compound & space group & method & result & experiment \\
\hline
rhombohedral CsGaH$_3$ & R$\bar{3}$m, no. 166 & r²SCAN & ρ$_{calc}$ 2.99 g/cc; decomposition energy (negative if stable) 14 meV per atom; cohesive energy (E$_{coh}$) 2.39 eV per atom & - \\
Th3CTe & Cmcm & r²SCAN & ρ$_{calc}$ 10.37 g/cc; decomposition energy (negative if stable) 76 meV per atom; cohesive energy (E$_{coh}$) 6.26 eV per atom; electronic DOS g(E$_F$) 0.44 per eV per atom & - \\
CsCl-type RuSi & Pm-3m & GGA-PBE & ρ$_{calc}$ 8.47 g/cc; decomposition energy (negative if stable) 7 meV per atom; cohesive energy (E$_{coh}$) 6.29 eV per atom; electronic DOS g(E$_F$) 0.14 per eV per atom & density = 8.5 g/cm³ (β, B2) \\
tetragonal NaPdPS$_4$ & I4/mcm, no. 140 & r²SCAN & ρ$_{calc}$ 2.87 g/cc; decomposition energy (negative if stable) -21 meV per atom; cohesive energy (E$_{coh}$) 3.59 eV per atom & - \\
orthorhombic TlIn$_2$Cl$_3$ & Cmcm, no. 63 & r²SCAN+rVV10 & ρ$_{calc}$ 5.23 g/cc; cohesive energy (E$_{coh}$) 3.00 eV per atom & - \\
trigonal platinum ditelluride & P$\bar{3}$m1, no. 164 & vdW-DF-cx & ρ$_{calc}$ 10.18 g/cc; decomposition energy (negative if stable) -74 meV per atom; electronic DOS g(E$_F$) 0.46 per eV per atom & density = 10.16 g/cm³ (moncheite) \\
tetragonal Li$_3$MnOF$_3$ & P4/nmm, no. 129 & r²SCAN & ρ$_{calc}$ 3.42 g/cc; decomposition energy (negative if stable) 48 meV per atom; cohesive energy (E$_{coh}$) 4.49 eV per atom & - \\
CuScS2 & P21/m & r²SCAN & ρ$_{calc}$ 3.80 g/cc; decomposition energy (negative if stable) 50 meV per atom; cohesive energy (E$_{coh}$) 4.90 eV per atom & - \\
orthorhombic ThPtAu & Cmcm, no. 63 & r²SCAN & ρ$_{calc}$ 15.45 g/cc; cohesive energy (E$_{coh}$) 5.94 eV per atom; electronic DOS g(E$_F$) 0.495 per eV per atom & - \\
cubic NbTcTe & F$\bar{4}$3m, no. 216 & r²SCAN & ρ$_{calc}$ 8.86 g/cc; decomposition energy (negative if stable) 174 meV per atom; cohesive energy (E$_{coh}$) 5.24 eV per atom & - \\
RbHg2AsBr2 & P-4m2 & r²SCAN & ρ$_{calc}$ 5.86 g/cc; decomposition energy (negative if stable) 63 meV per atom; cohesive energy (E$_{coh}$) 1.99 eV per atom & - \\
GeAs2 & Pnma & r²SCAN & ρ$_{calc}$ 5.18 g/cc; decomposition energy (negative if stable) 43 meV per atom; cohesive energy (E$_{coh}$) 3.23 eV per atom & - \\
monoclinic Zn(IO$_3$)(OH) & Cc, no. 9 & r²SCAN+rVV10 & ρ$_{calc}$ 4.44 g/cc; decomposition energy (negative if stable) 56 meV per atom; cohesive energy (E$_{coh}$) 3.26 eV per atom & - \\
Sn2Sb2Po5 & P-3m1 & optB86b-vdW & ρ$_{calc}$ 8.17 g/cc; decomposition energy (negative if stable) 19 meV per atom; electronic DOS g(E$_F$) 0.01 per eV per atom & - \\
TiCrRh2 & Fm-3m & r²SCAN & ρ$_{calc}$ 8.84 g/cc; decomposition energy (negative if stable) 81 meV per atom; cohesive energy (E$_{coh}$) 5.27 eV per atom; electronic DOS g(E$_F$) 0.48 per eV per atom & - \\
cubic rubidium phosphate & P2$_1$3, no. 198 & r²SCAN & ρ$_{calc}$ 3.90 g/cc; decomposition energy (negative if stable) 18 meV per atom; cohesive energy (E$_{coh}$) 4.46 eV per atom & - \\